{"compound": "NiAg3F6", "space_group": "P2_1/c, monoclinic", "method": "r2SCAN+U", "hole mass (along a) [m_e]": 15, "hole mass (along b) [m_e]": 17, "hole mass (normal to the ab plane) [m_e]": 45}
{"compound": "BaZn2V2O8", "space_group": "R-3", "method": "r2SCAN meta-GGA", "hole mass (in the ab plane) [m_e]": 1.9}